DFT results

monoclinic HfO₂ (space group No. 14), defect pair of Sc substituting for Hf and N substituting for O, charge +1, spin 1/2, on the O site with 3 Hf at a mean 2.08 Å, about C1 symmetry, nucleus: Hf with 7 O at 2.03 to 2.25 Å, 3.09 Å from the atom with the most spin by r²SCAN on HSE06 geometries (remark: the isotropic part lacks core polarization) -> isotropic ¹⁷⁷Hf hyperfine coupling a 26.9 MHz, axial ¹⁷⁷Hf hyperfine coupling b (A∥ = a + 2b) 2.43 MHz